formula  method  remark  result
HCHO* → CH2* + O* on Rh(211)  optB88-vdW//rev-vdW-DF2  the same calculation in rev-vdW-DF2 missed its lab check  barrier height from the adsorbed reactant to the transition state 0.98 eV; TS energy vs. gas-phase reactant -0.44 eV
CH3CH2CH(a) → CH3CH2C(a) + H(a) on the Si-terminated (111) face of TiSi2, Strukturbericht C54  optB88-vdW//rev-vdW-DF2  the same calculation in rev-vdW-DF2 missed its lab check  barrier height from the adsorbed reactant to the transition state 0.62 eV
dissociation step *SiF2CH3 → *CH3 + *SiF2 on the (110) facet of Mo  RPBE//rev-vdW-DF2  -  barrier height from the adsorbed reactant to the transition state 0.76 eV
dissociation step *SiCl2(CH3)2 → *SiCl2CH3 + *CH3 on the (0001) facet of Ru  rev-vdW-DF2  this method missed its lab check; the path may rise further; only an estimate, as no saddle converged; further bonds break past the saddle  barrier height from the adsorbed reactant to the transition state 0.24 eV; TS energy vs. gas-phase reactant -0.47 eV
SiF2* → SiF* + F* on Ir(111)  rev-vdW-DF2  this method missed its lab check  barrier height from the adsorbed reactant to the transition state 1.28 eV; TS energy vs. gas-phase reactant -1.88 eV
Mo(NH2)(OH)* dissociation to Mo(NH2)* + OH* on β-Mo2N(001) (Mo/N termination)  rev-vdW-DF2  this method missed its lab check; the program warned about an electronic state  barrier height from the adsorbed reactant to the transition state 1.46 eV